Relaxed structures from a DFT study of an adatom of Mo on free-standing monolayer MoSi2N4

They can include metastable forms and reference structures, such as a clean host or a free molecule. Learned potentials proposed many of the starting structures, and made any amorphous part.

A slab (Mo37N144Si72, net moment 6 μB), relaxed in HSE06:
253
Lattice="17.2989 0 0 -8.6494 14.9813 0 0 0 23" pbc="T T F"
N 1.442 0.832 5.979
N 4.325 0.832 5.979
N 7.208 0.832 5.979
N 10.091 0.832 5.979
N 12.974 0.832 5.979
N 15.858 0.832 5.979
N 0 3.329 5.979
N 2.883 3.329 5.979
N 5.767 3.329 5.979
N 8.65 3.329 5.979
N 11.533 3.329 5.979
N 14.416 3.329 5.979
N -1.441 5.826 5.979
N 1.442 5.826 5.979
N 4.325 5.826 5.979
N 7.208 5.826 5.979
N 10.091 5.826 5.979
N 12.974 5.826 5.979
N -2.883 8.323 5.979
N 0 8.323 5.979
N 2.883 8.323 5.979
N 5.767 8.323 5.979
N 8.65 8.323 5.979
N 11.533 8.323 5.979
N -4.324 10.82 5.979
N -1.441 10.82 5.979
N 1.442 10.82 5.979
N 4.325 10.82 5.979
N 7.208 10.82 5.979
N 10.091 10.82 5.979
N -5.766 13.316 5.979
N -2.883 13.316 5.979
N 0 13.316 5.979
N 2.883 13.316 5.979
N 5.767 13.316 5.979
N 8.65 13.316 5.979
Si 0 1.664 6.476
Si 2.883 1.664 6.476
Si 5.767 1.664 6.476
Si 8.65 1.664 6.476
Si 11.533 1.664 6.476
Si 14.416 1.664 6.476
Si -1.441 4.161 6.476
Si 1.442 4.161 6.476
Si 4.325 4.161 6.476
Si 7.208 4.161 6.476
Si 10.091 4.161 6.476
Si 12.974 4.161 6.476
Si -2.883 6.658 6.476
Si 0 6.658 6.476
Si 2.883 6.658 6.476
Si 5.767 6.658 6.476
Si 8.65 6.658 6.476
Si 11.533 6.658 6.476
Si -4.324 9.155 6.476
Si -1.441 9.155 6.476
Si 1.442 9.155 6.476
Si 4.325 9.155 6.476
Si 7.208 9.155 6.476
Si 10.091 9.155 6.476
Si -5.766 11.652 6.476
Si -2.883 11.652 6.476
Si 0 11.652 6.476
Si 2.883 11.652 6.476
Si 5.767 11.652 6.476
Si 8.65 11.652 6.476
Si -7.208 14.149 6.476
Si -4.324 14.149 6.476
Si -1.441 14.149 6.476
Si 1.442 14.149 6.476
Si 4.325 14.149 6.476
Si 7.208 14.149 6.476
N 0 1.664 8.21
N 2.883 1.664 8.21
N 5.767 1.664 8.21
N 8.65 1.664 8.21
N 11.533 1.664 8.21
N 14.416 1.664 8.21
N -1.441 4.161 8.21
N 1.442 4.161 8.21
N 4.325 4.161 8.21
N 7.208 4.161 8.21
N 10.091 4.161 8.21
N 12.974 4.161 8.21
N -2.883 6.658 8.21
N 0 6.658 8.21
N 2.883 6.658 8.21
N 5.767 6.658 8.21
N 8.65 6.658 8.21
N 11.533 6.658 8.21
N -4.324 9.155 8.21
N -1.441 9.155 8.21
N 1.442 9.155 8.21
N 4.325 9.155 8.21
N 7.208 9.155 8.21
N 10.091 9.155 8.21
N -5.766 11.652 8.21
N -2.883 11.652 8.21
N 0 11.652 8.21
N 2.883 11.652 8.21
N 5.767 11.652 8.21
N 8.65 11.652 8.21
N -7.208 14.149 8.21
N -4.324 14.149 8.21
N -1.441 14.149 8.21
N 1.442 14.149 8.21
N 4.325 14.149 8.21
N 7.208 14.149 8.21
Mo 0 0 9.441
Mo 2.883 0 9.441
Mo 5.767 0 9.441
Mo 8.65 0 9.441
Mo 11.533 0 9.441
Mo 14.416 0 9.441
Mo -1.441 2.497 9.441
Mo 1.442 2.497 9.441
Mo 4.325 2.497 9.441
Mo 7.208 2.497 9.441
Mo 10.091 2.497 9.441
Mo 12.974 2.497 9.441
Mo -2.883 4.994 9.441
Mo 0 4.994 9.441
Mo 2.883 4.994 9.441
Mo 5.767 4.994 9.441
Mo 8.65 4.994 9.441
Mo 11.533 4.994 9.441
Mo -4.324 7.49 9.441
Mo -1.441 7.49 9.441
Mo 1.442 7.49 9.441
Mo 4.325 7.49 9.441
Mo 7.208 7.49 9.441
Mo 10.091 7.49 9.441
Mo -5.766 9.987 9.441
Mo -2.883 9.987 9.441
Mo 0 9.987 9.441
Mo 2.883 9.987 9.441
Mo 5.767 9.987 9.441
Mo 8.65 9.987 9.441
Mo -7.208 12.484 9.441
Mo -4.324 12.484 9.441
Mo -1.441 12.484 9.441
Mo 1.442 12.484 9.441
Mo 4.325 12.484 9.441
Mo 7.208 12.484 9.441
N 0 1.664 10.672
N 2.883 1.664 10.672
N 5.767 1.664 10.672
N 8.65 1.664 10.672
N 11.533 1.664 10.672
N 14.416 1.664 10.672
N -1.441 4.161 10.672
N 1.442 4.161 10.672
N 4.325 4.161 10.672
N 7.208 4.161 10.672
N 10.091 4.161 10.672
N 12.974 4.161 10.672
N -2.883 6.658 10.672
N 0 6.658 10.672
N 2.883 6.658 10.672
N 5.767 6.658 10.672
N 8.65 6.658 10.672
N 11.533 6.658 10.672
N -4.324 9.155 10.672
N -1.441 9.155 10.672
N 1.442 9.155 10.672
N 4.325 9.155 10.672
N 7.208 9.155 10.672
N 10.091 9.155 10.672
N -5.766 11.652 10.672
N -2.883 11.652 10.672
N 0 11.652 10.672
N 2.883 11.652 10.672
N 5.767 11.652 10.672
N 8.65 11.652 10.672
N -7.208 14.149 10.672
N -4.324 14.149 10.672
N -1.441 14.149 10.672
N 1.442 14.149 10.672
N 4.325 14.149 10.672
N 7.208 14.149 10.672
Si 0 1.665 12.406
Si 2.884 1.665 12.406
Si 5.767 1.664 12.406
Si 8.65 1.664 12.406
Si 11.533 1.664 12.407
Si 14.416 1.664 12.407
Si -1.442 4.161 12.406
Si 1.442 4.161 12.406
Si 4.325 4.161 12.406
Si 7.208 4.161 12.406
Si 10.091 4.161 12.407
Si 12.974 4.161 12.407
Si -2.883 6.658 12.407
Si 0 6.658 12.407
Si 2.883 6.658 12.407
Si 5.767 6.658 12.407
Si 8.65 6.658 12.407
Si 11.533 6.658 12.407
Si -4.324 9.155 12.407
Si -1.441 9.155 12.407
Si 1.442 9.155 12.407
Si 4.325 9.155 12.407
Si 7.208 9.155 12.407
Si 10.091 9.155 12.406
Si -5.766 11.652 12.406
Si -2.883 11.652 12.406
Si 0 11.652 12.407
Si 2.883 11.652 12.407
Si 5.767 11.652 12.407
Si 8.65 11.652 12.406
Si -7.208 14.148 12.406
Si -4.324 14.149 12.406
Si -1.441 14.149 12.406
Si 1.442 14.149 12.407
Si 4.325 14.149 12.407
Si 7.208 14.149 12.406
N 1.442 0.832 12.902
N 4.325 0.832 12.903
N 7.208 0.832 12.903
N 10.091 0.832 12.903
N 12.974 0.832 12.904
N 15.857 0.832 12.903
N 0 3.329 12.903
N 2.883 3.329 12.903
N 5.767 3.329 12.903
N 8.65 3.329 12.903
N 11.533 3.329 12.903
N 14.416 3.329 12.903
N -1.441 5.826 12.904
N 1.442 5.826 12.903
N 4.325 5.826 12.903
N 7.208 5.826 12.903
N 10.091 5.826 12.903
N 12.974 5.826 12.903
N -2.883 8.323 12.903
N 0 8.323 12.903
N 2.883 8.323 12.903
N 5.767 8.323 12.903
N 8.65 8.323 12.903
N 11.533 8.323 12.903
N -4.324 10.82 12.903
N -1.441 10.82 12.903
N 1.442 10.82 12.903
N 4.325 10.82 12.903
N 7.208 10.82 12.903
N 10.091 10.82 12.903
N -5.766 13.316 12.903
N -2.883 13.317 12.903
N 0 13.317 12.903
N 2.883 13.317 12.903
N 5.767 13.317 12.903
N 8.65 13.316 12.903
Mo 1.44 0.9 17.021

A slab (Mo37N144Si72, charge +1, net moment 5 μB), relaxed in rev-vdW-DF2:
253
Lattice="17.4158 0 0 -8.7079 15.0825 0 0 0 23" pbc="T T F"
N 1.452 0.839 6.898
N 4.355 0.838 6.902
N 7.257 0.838 6.904
N 10.159 0.838 6.904
N 13.061 0.838 6.902
N 15.964 0.839 6.898
N 0 3.353 6.9
N 2.903 3.352 6.903
N 5.806 3.352 6.904
N 8.708 3.352 6.905
N 11.61 3.352 6.904
N 14.513 3.352 6.903
N -1.452 5.866 6.902
N 1.452 5.866 6.902
N 4.354 5.865 6.904
N 7.257 5.865 6.904
N 10.159 5.865 6.904
N 13.061 5.865 6.904
N -2.902 8.379 6.902
N 0 8.379 6.902
N 2.902 8.379 6.902
N 5.805 8.378 6.903
N 8.708 8.378 6.902
N 11.611 8.378 6.903
N -4.353 10.892 6.9
N -1.451 10.893 6.902
N 1.451 10.893 6.902
N 4.353 10.892 6.9
N 7.256 10.892 6.898
N 10.16 10.892 6.898
N -5.804 13.407 6.898
N -2.902 13.407 6.903
N 0 13.407 6.904
N 2.902 13.407 6.903
N 5.804 13.407 6.898
N 8.708 13.407 6.896
Si 0 1.677 7.389
Si 2.904 1.677 7.393
Si 5.806 1.676 7.397
Si 8.708 1.676 7.398
Si 11.61 1.676 7.397
Si 14.512 1.677 7.393
Si -1.452 4.19 7.395
Si 1.452 4.19 7.395
Si 4.355 4.19 7.397
Si 7.257 4.189 7.398
Si 10.159 4.189 7.398
Si 13.061 4.19 7.397
Si -2.903 6.703 7.396
Si 0 6.704 7.396
Si 2.903 6.703 7.396
Si 5.805 6.703 7.397
Si 8.708 6.702 7.397
Si 11.61 6.703 7.397
Si -4.353 9.216 7.395
Si -1.451 9.217 7.396
Si 1.451 9.217 7.396
Si 4.353 9.216 7.395
Si 7.256 9.216 7.393
Si 10.159 9.216 7.393
Si -5.804 11.73 7.389
Si -2.902 11.731 7.395
Si 0 11.731 7.396
Si 2.902 11.731 7.395
Si 5.804 11.73 7.389
Si 8.708 11.73 7.386
Si -7.256 14.245 7.386
Si -4.353 14.245 7.393
Si -1.451 14.245 7.397
Si 1.451 14.245 7.397
Si 4.353 14.245 7.393
Si 7.256 14.245 7.386
N 0 1.677 9.137
N 2.904 1.675 9.142
N 5.806 1.676 9.145
N 8.708 1.676 9.146
N 11.61 1.676 9.145
N 14.512 1.675 9.142
N -1.452 4.189 9.142
N 1.452 4.189 9.142
N 4.355 4.189 9.145
N 7.257 4.189 9.146
N 10.159 4.189 9.146
N 13.061 4.189 9.145
N -2.903 6.703 9.144
N 0 6.703 9.143
N 2.903 6.703 9.144
N 5.806 6.703 9.145
N 8.708 6.703 9.145
N 11.61 6.703 9.145
N -4.354 9.217 9.142
N -1.451 9.217 9.143
N 1.452 9.217 9.143
N 4.354 9.217 9.142
N 7.258 9.216 9.142
N 10.158 9.216 9.142
N -5.804 11.73 9.137
N -2.902 11.731 9.142
N 0 11.732 9.144
N 2.902 11.731 9.142
N 5.804 11.73 9.137
N 8.708 11.728 9.135
N -7.255 14.246 9.135
N -4.354 14.246 9.142
N -1.451 14.246 9.145
N 1.451 14.246 9.145
N 4.354 14.246 9.142
N 7.255 14.246 9.135
Mo 0 0.002 10.376
Mo 2.903 0 10.387
Mo 5.805 0 10.39
Mo 8.708 0 10.391
Mo 11.61 0 10.39
Mo 14.513 0 10.387
Mo -1.452 2.514 10.386
Mo 1.452 2.514 10.386
Mo 4.354 2.514 10.39
Mo 7.257 2.514 10.391
Mo 10.159 2.514 10.391
Mo 13.061 2.514 10.39
Mo -2.903 5.027 10.389
Mo 0 5.027 10.388
Mo 2.903 5.027 10.389
Mo 5.806 5.027 10.391
Mo 8.708 5.027 10.391
Mo 11.61 5.027 10.391
Mo -4.354 7.541 10.389
Mo -1.451 7.541 10.388
Mo 1.451 7.541 10.388
Mo 4.354 7.541 10.389
Mo 7.257 7.541 10.39
Mo 10.159 7.541 10.39
Mo -5.805 10.054 10.386
Mo -2.903 10.055 10.388
Mo 0 10.055 10.388
Mo 2.903 10.055 10.388
Mo 5.805 10.054 10.386
Mo 8.708 10.054 10.387
Mo -7.255 12.568 10.375
Mo -4.353 12.569 10.386
Mo -1.451 12.569 10.389
Mo 1.451 12.569 10.389
Mo 4.353 12.569 10.386
Mo 7.255 12.568 10.375
N 0 1.672 11.628
N 2.9 1.674 11.635
N 5.805 1.675 11.637
N 8.708 1.676 11.637
N 11.611 1.675 11.637
N 14.516 1.674 11.635
N -1.451 4.188 11.634
N 1.451 4.188 11.634
N 4.353 4.189 11.636
N 7.257 4.19 11.637
N 10.159 4.19 11.637
N 13.062 4.189 11.636
N -2.903 6.703 11.635
N 0 6.703 11.634
N 2.903 6.703 11.635
N 5.805 6.704 11.636
N 8.708 6.704 11.637
N 11.61 6.704 11.636
N -4.355 9.218 11.634
N -1.452 9.217 11.634
N 1.452 9.217 11.634
N 4.355 9.218 11.634
N 7.257 9.22 11.635
N 10.159 9.22 11.635
N -5.809 11.733 11.628
N -2.904 11.731 11.634
N 0 11.731 11.635
N 2.904 11.731 11.634
N 5.809 11.733 11.628
N 8.708 11.748 11.625
N -7.271 14.236 11.626
N -4.357 14.243 11.635
N -1.452 14.244 11.636
N 1.452 14.244 11.636
N 4.357 14.243 11.635
N 7.271 14.236 11.626
Si 8.708 11.688 13.34
Si -7.22 14.266 13.34
Si 7.22 14.266 13.34
Si 0 1.685 13.364
Si 2.912 1.685 13.376
Si 5.809 1.678 13.38
Si 8.708 1.677 13.381
Si 11.607 1.678 13.38
Si 14.504 1.685 13.376
Si -1.452 4.193 13.376
Si 1.452 4.193 13.376
Si 4.356 4.192 13.38
Si 7.257 4.189 13.381
Si 10.159 4.189 13.381
Si 13.06 4.192 13.38
Si -2.902 6.703 13.378
Si 0 6.704 13.378
Si 2.902 6.703 13.378
Si 5.805 6.7 13.38
Si 8.708 6.699 13.38
Si 11.611 6.7 13.38
Si -4.352 9.215 13.376
Si -1.45 9.217 13.378
Si 1.45 9.217 13.378
Si 4.352 9.214 13.376
Si 7.253 9.205 13.376
Si 10.162 9.205 13.376
Si -5.798 11.726 13.364
Si -2.899 11.73 13.376
Si 0 11.73 13.378
Si 2.899 11.73 13.376
Si 5.798 11.726 13.364
Si -4.342 14.248 13.376
Si -1.449 14.245 13.38
Si 1.448 14.245 13.38
Si 4.342 14.248 13.376
N 1.45 0.836 13.881
N 4.354 0.838 13.882
N 7.257 0.837 13.881
N 10.159 0.837 13.881
N 13.062 0.838 13.882
N 15.965 0.836 13.881
N 0 3.35 13.877
N 2.902 3.353 13.88
N 5.805 3.352 13.881
N 8.708 3.352 13.881
N 11.611 3.352 13.881
N 14.513 3.353 13.88
N -1.451 5.865 13.878
N 1.451 5.865 13.878
N 4.353 5.866 13.879
N 7.256 5.865 13.881
N 10.16 5.865 13.881
N 13.062 5.866 13.879
N -2.903 8.379 13.878
N 0 8.379 13.877
N 2.903 8.379 13.878
N 5.804 8.379 13.88
N 8.708 8.379 13.882
N 11.612 8.379 13.88
N -4.356 10.894 13.877
N -1.452 10.893 13.878
N 1.452 10.893 13.878
N 4.356 10.894 13.877
N 7.257 10.894 13.881
N 10.158 10.895 13.881
N -5.807 13.406 13.881
N -2.902 13.406 13.881
N 0 13.406 13.879
N 2.901 13.406 13.88
N 5.807 13.406 13.881
N 8.708 13.407 13.928
Mo 8.704 13.402 16.104

A slab (Mo37N144Si72, net moment 6 μB), relaxed in r2SCAN+rVV10:
253
Lattice="17.3378 0 0 -8.6689 15.015 0 0 0 23" pbc="T T F"
N 1.446 0.834 6.587
N 4.335 0.834 6.587
N 7.225 0.834 6.587
N 10.114 0.834 6.587
N 13.004 0.834 6.587
N 15.894 0.834 6.587
N 0.001 3.337 6.587
N 2.89 3.337 6.587
N 5.78 3.337 6.587
N 8.67 3.337 6.587
N 11.559 3.337 6.587
N 14.449 3.337 6.587
N -1.444 5.839 6.587
N 1.446 5.839 6.587
N 4.335 5.839 6.587
N 7.225 5.839 6.587
N 10.114 5.839 6.587
N 13.004 5.839 6.587
N -2.889 8.342 6.587
N 0.001 8.342 6.587
N 2.89 8.342 6.587
N 5.78 8.342 6.587
N 8.67 8.342 6.587
N 11.559 8.342 6.587
N -4.334 10.844 6.587
N -1.444 10.844 6.587
N 1.446 10.844 6.587
N 4.335 10.844 6.587
N 7.225 10.844 6.587
N 10.114 10.844 6.587
N -5.778 13.347 6.587
N -2.889 13.347 6.587
N 0.001 13.347 6.587
N 2.89 13.347 6.587
N 5.78 13.347 6.587
N 8.67 13.347 6.587
Si 0.001 1.669 7.082
Si 2.89 1.669 7.082
Si 5.78 1.669 7.083
Si 8.67 1.668 7.083
Si 11.559 1.668 7.083
Si 14.449 1.669 7.083
Si -1.444 4.171 7.083
Si 1.446 4.171 7.083
Si 4.335 4.171 7.083
Si 7.225 4.171 7.083
Si 10.114 4.171 7.083
Si 13.004 4.171 7.083
Si -2.889 6.673 7.083
Si 0.001 6.674 7.083
Si 2.89 6.674 7.083
Si 5.78 6.673 7.083
Si 8.67 6.673 7.083
Si 11.559 6.673 7.083
Si -4.334 9.176 7.083
Si -1.444 9.176 7.083
Si 1.446 9.176 7.083
Si 4.335 9.176 7.083
Si 7.225 9.176 7.083
Si 10.114 9.176 7.083
Si -5.779 11.678 7.083
Si -2.889 11.678 7.083
Si 0.001 11.678 7.083
Si 2.89 11.678 7.083
Si 5.78 11.678 7.083
Si 8.67 11.678 7.083
Si -7.223 14.181 7.082
Si -4.334 14.181 7.083
Si -1.444 14.181 7.083
Si 1.446 14.181 7.083
Si 4.335 14.181 7.083
Si 7.225 14.181 7.083
N 0 1.669 8.817
N 2.891 1.669 8.817
N 5.78 1.669 8.817
N 8.67 1.669 8.818
N 11.559 1.669 8.818
N 14.449 1.669 8.818
N -1.444 4.171 8.818
N 1.446 4.171 8.817
N 4.335 4.171 8.818
N 7.225 4.171 8.818
N 10.114 4.171 8.818
N 13.004 4.171 8.818
N -2.889 6.673 8.818
N 0.001 6.673 8.818
N 2.89 6.673 8.818
N 5.78 6.673 8.818
N 8.67 6.673 8.818
N 11.559 6.673 8.818
N -4.334 9.176 8.818
N -1.444 9.176 8.818
N 1.446 9.176 8.818
N 4.335 9.176 8.818
N 7.225 9.176 8.818
N 10.114 9.176 8.818
N -5.779 11.678 8.817
N -2.889 11.678 8.818
N 0.001 11.678 8.818
N 2.89 11.678 8.818
N 5.78 11.678 8.818
N 8.67 11.678 8.818
N -7.223 14.181 8.817
N -4.334 14.181 8.817
N -1.444 14.181 8.818
N 1.446 14.181 8.818
N 4.335 14.181 8.818
N 7.225 14.181 8.817
Mo 0.001 0 10.061
Mo 2.891 0 10.061
Mo 5.78 0 10.062
Mo 8.67 0 10.062
Mo 11.559 0 10.062
Mo 14.449 0 10.062
Mo -1.444 2.503 10.062
Mo 1.446 2.503 10.061
Mo 4.335 2.503 10.062
Mo 7.225 2.503 10.062
Mo 10.114 2.503 10.062
Mo 13.004 2.503 10.062
Mo -2.889 5.005 10.062
Mo 0.001 5.005 10.062
Mo 2.891 5.005 10.062
Mo 5.78 5.005 10.062
Mo 8.67 5.005 10.062
Mo 11.559 5.005 10.062
Mo -4.334 7.508 10.062
Mo -1.444 7.508 10.062
Mo 1.446 7.508 10.062
Mo 4.335 7.508 10.062
Mo 7.225 7.508 10.062
Mo 10.114 7.508 10.062
Mo -5.779 10.01 10.062
Mo -2.889 10.01 10.062
Mo 0.001 10.01 10.062
Mo 2.89 10.01 10.062
Mo 5.78 10.01 10.062
Mo 8.67 10.01 10.062
Mo -7.223 12.512 10.062
Mo -4.334 12.512 10.062
Mo -1.444 12.513 10.062
Mo 1.446 12.513 10.062
Mo 4.335 12.513 10.062
Mo 7.225 12.512 10.062
N 0.002 1.668 11.306
N 2.889 1.668 11.306
N 5.78 1.669 11.306
N 8.67 1.669 11.306
N 11.559 1.669 11.306
N 14.449 1.669 11.306
N -1.444 4.171 11.306
N 1.446 4.171 11.306
N 4.335 4.171 11.306
N 7.225 4.171 11.306
N 10.114 4.171 11.306
N 13.004 4.171 11.306
N -2.889 6.673 11.306
N 0.001 6.673 11.306
N 2.89 6.673 11.306
N 5.78 6.674 11.306
N 8.67 6.673 11.306
N 11.559 6.673 11.306
N -4.334 9.176 11.306
N -1.444 9.176 11.306
N 1.446 9.176 11.306
N 4.335 9.176 11.306
N 7.225 9.176 11.306
N 10.114 9.176 11.306
N -5.779 11.678 11.306
N -2.889 11.678 11.306
N 0.001 11.678 11.306
N 2.89 11.678 11.306
N 5.78 11.678 11.306
N 8.67 11.678 11.306
N -7.223 14.183 11.306
N -4.334 14.181 11.306
N -1.444 14.181 11.306
N 1.446 14.181 11.306
N 4.335 14.181 11.306
N 7.225 14.181 11.306
Si -0.005 1.672 13.037
Si 2.896 1.672 13.037
Si 5.782 1.669 13.041
Si 8.67 1.669 13.041
Si 11.559 1.669 13.041
Si 14.447 1.669 13.041
Si -1.445 4.172 13.041
Si 1.446 4.172 13.04
Si 4.337 4.172 13.041
Si 7.225 4.171 13.041
Si 10.114 4.171 13.041
Si 13.004 4.171 13.041
Si -2.889 6.674 13.041
Si 0.001 6.674 13.041
Si 2.89 6.674 13.041
Si 5.78 6.674 13.041
Si 8.67 6.673 13.041
Si 11.559 6.673 13.041
Si -4.334 9.176 13.041
Si -1.444 9.176 13.041
Si 1.446 9.176 13.041
Si 4.335 9.176 13.041
Si 7.225 9.176 13.041
Si 10.114 9.175 13.041
Si -5.778 11.677 13.041
Si -2.889 11.678 13.041
Si 0.001 11.678 13.041
Si 2.89 11.678 13.041
Si 5.78 11.678 13.041
Si 8.669 11.677 13.041
Si -7.223 14.174 13.037
Si -4.333 14.18 13.04
Si -1.444 14.181 13.041
Si 1.446 14.181 13.041
Si 4.335 14.181 13.041
Si 7.224 14.18 13.04
N 1.445 0.834 13.537
N 4.336 0.834 13.535
N 7.225 0.834 13.536
N 10.114 0.834 13.536
N 13.004 0.834 13.536
N 15.893 0.834 13.536
N 0 3.337 13.536
N 2.891 3.338 13.535
N 5.78 3.337 13.536
N 8.67 3.337 13.536
N 11.559 3.337 13.536
N 14.449 3.337 13.536
N -1.444 5.84 13.536
N 1.446 5.839 13.536
N 4.335 5.84 13.536
N 7.225 5.839 13.536
N 10.114 5.839 13.536
N 13.004 5.839 13.536
N -2.889 8.342 13.536
N 0.001 8.342 13.536
N 2.89 8.342 13.536
N 5.78 8.342 13.536
N 8.67 8.342 13.536
N 11.559 8.342 13.536
N -4.333 10.844 13.536
N -1.444 10.844 13.536
N 1.446 10.844 13.536
N 4.335 10.844 13.536
N 7.224 10.844 13.536
N 10.114 10.844 13.536
N -5.778 13.346 13.535
N -2.889 13.347 13.536
N 0.001 13.347 13.536
N 2.89 13.347 13.536
N 5.78 13.347 13.536
N 8.669 13.346 13.535
Mo 1.519 0.843 16.413
